Computed values

wurtzite gallium nitride [P63mc], hydrogen–nitrogen defect pair (H(i)–N(i)), q = 0, point group C1
functional: RPBE at r2SCAN's lattice
hydrogen–nitrogen bond distance in the defect center: 1.032 Å
H···N distance from the defect H atom to the nearest acceptor it points toward: 2.083 Å
nitrogen–nitrogen bond distance in the defect centre: 1.440 Å